LAK on r2SCAN geometries run on amorphous InGaZnO_x (In/Ga/Zn molar ratio 1/3/2), O atom (bonded to 1 In and 2 Ga at 1.80 to 2.08 Å), no defects, quench #4 (remark: such values missed their lab check; a learned potential made the glass) finished: ¹⁷O quadrupole coupling C_Q (eQV_zz/h) = 4.55 MHz
HSE06 on r2SCAN geometries run on amorphous InGaZnO_x (In/Ga/Zn molar ratio 5/1/3), O atom (bonded to 4 In; 3.16 Å from the defect) at an O vacancy holding one H (charge +1; as H on metal; the missing O was bonded to 3 In and 1 Zn; nearest metals In at 2.0 Å, In at 2.2 Å, Zn at 2.2 Å, In at 2.7 Å and In at 3.5 Å) (remark: such values missed their lab check; a learned potential made the glass; the sign means little, as η is near 1) finished: ¹⁷O quadrupole coupling C_Q (eQV_zz/h) = -1.29 MHz
r2SCAN run on amorphous phase of InGaZnO4 (3 K/ps quench), O atom (bonded to 2 In, 1 Ga and 1 Zn at 1.88 to 2.51 Å), no defects, quench #5 (remark: such values missed their lab check; a learned potential made the glass) finished: ¹⁷O quadrupole coupling C_Q (eQV_zz/h) = -2.16 MHz, asymmetry ηQ of the quadrupole coupling tensor = 0.70
HSE06 on r2SCAN geometries run on gallium zinc oxide (amorphous, 1 Ga per 5 Zn), O atom (of a hydroxyl; neighbours Ga at 1.91 Å (which has 4 O), Zn at 2.02 Å (4 O), Zn at 2.21 Å (4 O); H at 1.015 Å; 1.01 Å from the defect) at interstitial H (charge -1; as a hydroxyl; nearest metals Zn at 2.2 Å, Ga at 2.3 Å, Zn at 2.5 Å, Zn at 2.6 Å and Zn at 2.7 Å) (remark: such values missed their lab check; a learned potential made the glass; metals trap two of the electrons, and in HSE06 such forms are almost never as stable as charge +1; includes a lasting rearrangement of the glass; the sign means little, as η is near 1) finished: ¹⁷O quadrupole coupling C_Q (eQV_zz/h) = 4.73 MHz, asymmetry ηQ of the quadrupole coupling tensor = 0.87
LAK on r2SCAN geometries run on amorphous InGaZnO_x (In/Ga/Zn molar ratio 3/1/1), O atom (neighbours Ga at 1.88 Å (which has 5 O), Ga at 2.06 Å (5 O), Zn at 2.16 Å (5 O), In at 2.16 Å (5 O); 3.84 Å from the defect) at interstitial H (charge -1; as H on metal; nearest metals In at 1.8 Å, In at 2.2 Å, Ga at 2.9 Å, In at 3.0 Å and Zn at 3.7 Å) (remark: such values missed their lab check; a learned potential made the glass; usually not the lowest form at this charge; includes a lasting rearrangement of the glass) finished: ¹⁷O quadrupole coupling C_Q (eQV_zz/h) = 2.57 MHz, asymmetry ηQ of the quadrupole coupling tensor = 0.78
r2SCAN run on a-In2O3, O atom (bonded to 4 In; 3.16 Å from the defect) at an O vacancy holding one H (charge +1; as H on metal; the missing O was bonded to 4 In; nearest metals In at 2.2 Å, In at 2.2 Å, In at 2.4 Å, In at 2.6 Å and In at 3.6 Å) (remark: such values missed their lab check; a learned potential made the glass; includes a lasting rearrangement of the glass) finished: ¹⁷O quadrupole coupling C_Q (eQV_zz/h) = -2.12 MHz, asymmetry ηQ of the quadrupole coupling tensor = 0.34
r2SCAN run on amorphous In-Zn oxide (In:Zn = 5:1), O atom (bonded to 4 In; 3.40 Å from the defect) at an O vacancy holding one H (charge +1; as H on metal; the missing O was bonded to 3 In and 1 Zn; nearest metals In at 2.0 Å, Zn at 2.5 Å, In at 2.6 Å, In at 2.8 Å and In at 3.0 Å) (remark: such values missed their lab check; a learned potential made the glass) finished: ¹⁷O quadrupole coupling C_Q (eQV_zz/h) = 3.47 MHz, asymmetry ηQ of the quadrupole coupling tensor = 0.60
HSE06 on r2SCAN geometries run on a-Ga2O3, O atom (bonded to 3 Ga; 3.14 Å from the defect) at an O vacancy (charge 0; the missing O was bonded to 3 Ga; nearest metals Ga at 1.5 Å, Ga at 1.7 Å, Ga at 2.2 Å, Ga at 3.3 Å and Ga at 3.5 Å) (remark: such values missed their lab check; a learned potential made the glass) finished: ¹⁷O quadrupole coupling C_Q (eQV_zz/h) = 6.12 MHz
HSE06 on r2SCAN geometries run on amorphous InGaZnO_x (In/Ga/Zn molar ratio 1/1/2), O atom (bonded to 2 In and 1 Ga; 2.96 Å from the defect) at an O vacancy (charge 0; the missing O was bonded to 1 In, 1 Ga and 2 Zn; nearest metals Zn at 1.6 Å, Zn at 1.7 Å, In at 2.1 Å, Ga at 2.9 Å and Ga at 3.7 Å) (remark: such values missed their lab check; a learned potential made the glass; includes a lasting rearrangement of the glass; the sign means little, as η is near 1) finished: ¹⁷O quadrupole coupling C_Q (eQV_zz/h) = 4.41 MHz
r2SCAN run on amorphous InGaZnO_x (In/Ga/Zn molar ratio 1/1/4), O atom (bonded to 1 In, 1 Ga and 1 Zn; to 1 In, 1 Ga and 2 Zn without the defect; 1.74 Å from the defect) at an O vacancy (charge +2; the missing O was bonded to 1 In, 1 Ga and 1 Zn; nearest metals Ga at 1.9 Å, In at 2.1 Å, Zn at 2.3 Å, Zn at 3.2 Å and Zn at 3.3 Å) (remark: such values missed their lab check; a learned potential made the glass; includes a lasting rearrangement of the glass) finished: ¹⁷O quadrupole coupling C_Q (eQV_zz/h) = 4.81 MHz, asymmetry ηQ of the quadrupole coupling tensor = 0.66
HSE06 on r2SCAN geometries run on amorphous InGaZnO_x (In/Ga/Zn molar ratio 2/3/1), O atom (bonded to 2 In and 1 Zn; to 1 In, 1 Ga and 1 Zn without the defect; 2.45 Å from the defect) at an O vacancy holding two H (charge 0; as two H on metals; the missing O was bonded to 2 In, 1 Ga and 1 Zn; nearest metals In at 1.8 Å, Ga at 2.1 Å, Zn at 2.4 Å, In at 2.4 Å and In at 3.4 Å) (remark: such values missed their lab check; a learned potential made the glass) finished: ¹⁷O quadrupole coupling C_Q (eQV_zz/h) = 4.71 MHz
r2SCAN run on amorphous InGaZnO_x (In/Ga/Zn molar ratio 4/2/3), O atom (bonded to 2 In and 2 Zn; 2.51 Å from the defect) at interstitial H (charge +1; as a hydroxyl; nearest metals Ga at 2.4 Å, Zn at 2.5 Å, In at 2.5 Å, Zn at 2.7 Å and In at 2.7 Å) (remark: such values missed their lab check; a learned potential made the glass) finished: ¹⁷O quadrupole coupling C_Q (eQV_zz/h) = -1.49 MHz, asymmetry ηQ of the quadrupole coupling tensor = 0.75
HSE06 on r2SCAN geometries run on amorphous InGaZnO_x (In/Ga/Zn molar ratio 2/2/1), O atom (bonded to 3 Ga at 1.85 to 2.04 Å), no defects, quench #6 (remark: such values missed their lab check; a learned potential made the glass; the sign means little, as η is near 1) finished: ¹⁷O quadrupole coupling C_Q (eQV_zz/h) = 5.30 MHz
r2SCAN with semicore states run on amorphous InGaZnO_x (In/Ga/Zn molar ratio 2/1/2), O atom (bonded to 3 In and 1 Zn at 1.93 to 2.41 Å), no defects, quench #2 (remark: such values missed their lab check; a learned potential made the glass) finished: ¹⁷O quadrupole coupling C_Q (eQV_zz/h) = 3.68 MHz
LAK on r2SCAN geometries run on amorphous Ga-Zn oxide (Ga:Zn = 1:1), O atom (bonded to 2 Ga and 1 Zn; 3.43 Å from the defect) at interstitial H (charge -1; as a hydroxyl; nearest metals Ga at 2.2 Å, Ga at 2.4 Å, Zn at 2.4 Å, Zn at 2.6 Å and Zn at 2.7 Å) (remark: such values missed their lab check; a learned potential made the glass; metals trap two of the electrons, and in HSE06 such forms are almost never as stable as charge +1; includes a lasting rearrangement of the glass) finished: ¹⁷O quadrupole coupling C_Q (eQV_zz/h) = 5.05 MHz
LAK on r2SCAN geometries run on indium gallium oxide (amorphous, 1 In per 1 Ga), O atom (bonded to 1 In and 2 Ga at 1.81 to 2.22 Å), no defects, quench #4 (remark: such values missed their lab check; a learned potential made the glass) finished: ¹⁷O quadrupole coupling C_Q (eQV_zz/h) = 5.50 MHz
LAK on r2SCAN geometries run on amorphous In-Ga-Zn oxide (In:Ga:Zn = 3:1:2), O atom (bonded to 3 In at 2.02 to 2.23 Å), defect-free, quenched sample 6 (remark: such values missed their lab check; a learned potential made the glass) finished: ¹⁷O quadrupole coupling C_Q (eQV_zz/h) = 3.89 MHz
r2SCAN run on amorphous InGaZnO_x (In/Ga/Zn molar ratio 2/1/1), O atom (bonded to 4 In at 2.08 to 2.36 Å), no defects, quench #1 (remark: such values missed their lab check; a learned potential made the glass; the sign means little, as η is near 1) finished: ¹⁷O quadrupole coupling C_Q (eQV_zz/h) = -1.84 MHz, asymmetry ηQ of the quadrupole coupling tensor = 0.93
HSE06 on r2SCAN geometries run on amorphous In-Zn oxide (In:Zn = 1:1), O atom (bonded to 3 In and 1 Zn at 1.93 to 2.19 Å), defect-free, quenched sample 4 (remark: such values missed their lab check; a learned potential made the glass) finished: ¹⁷O quadrupole coupling C_Q (eQV_zz/h) = -2.48 MHz
r2SCAN run on amorphous InGaZnO_x (In/Ga/Zn molar ratio 4/1/1), O atom (bonded to 2 In, 1 Ga and 1 Zn; 2.52 Å from the defect) at an O vacancy holding one H (charge -1; as H on metal; the missing O was bonded to 2 In, 1 Ga and 1 Zn; nearest metals Zn at 1.8 Å, In at 1.8 Å, Zn at 2.5 Å, In at 2.7 Å and In at 3.5 Å) (remark: such values missed their lab check; a learned potential made the glass; it may ionize in a larger cell; metals trap two of the electrons, and in HSE06 such forms are almost never as stable as charge +1; the sign means little, as η is near 1) finished: ¹⁷O quadrupole coupling C_Q (eQV_zz/h) = 2.86 MHz, asymmetry ηQ of the quadrupole coupling tensor = 0.92
HSE06 on r2SCAN geometries run on indium gallium oxide (amorphous, 1 In per 2 Ga), O atom (bonded to 3 Ga; 3.38 Å from the defect) at interstitial H (charge +1; as a hydroxyl; nearest metals Ga at 2.3 Å, In at 2.5 Å, Ga at 2.7 Å, Ga at 2.8 Å and In at 3.1 Å) (remark: such values missed their lab check; a learned potential made the glass; the sign means little, as η is near 1) finished: ¹⁷O quadrupole coupling C_Q (eQV_zz/h) = 4.80 MHz
LAK on r2SCAN geometries run on amorphous InGaZnO_x (In/Ga/Zn molar ratio 1/2/1), O atom (bonded to 1 In and 2 Ga; 2.83 Å from the defect) at interstitial H (charge -1; as H on metal; nearest metals Zn at 1.6 Å, Ga at 1.8 Å, In at 3.1 Å, Ga at 3.2 Å and Ga at 3.2 Å) (remark: such values missed their lab check; a learned potential made the glass; usually not the lowest form at this charge) finished: ¹⁷O quadrupole coupling C_Q (eQV_zz/h) = 5.90 MHz
HSE06 on r2SCAN geometries run on indium zinc oxide (amorphous, 1 In per 3 Zn), O atom (bonded to 2 In and 2 Zn; 2.82 Å from the defect) at an O vacancy holding one H (charge +1; as H on metal; the missing O was bonded to 1 In and 3 Zn; nearest metals Zn at 1.9 Å, Zn at 1.9 Å, Zn at 2.5 Å, In at 2.7 Å and In at 3.3 Å) (remark: such values missed their lab check; a learned potential made the glass; the structure isn't a minimum in HSE06) finished: ¹⁷O quadrupole coupling C_Q (eQV_zz/h) = 3.42 MHz
HSE06 on r2SCAN geometries run on amorphous In-Ga-Zn oxide (In:Ga:Zn = 10:1:1), O atom (bonded to 4 In at 2.16 to 2.23 Å) (the lower in coupling of 2 such), defect-free, quenched sample 2 (remark: such values missed their lab check; a learned potential made the glass; the sign means little, as η is near 1) finished: ¹⁷O quadrupole coupling C_Q (eQV_zz/h) = 1.07 MHz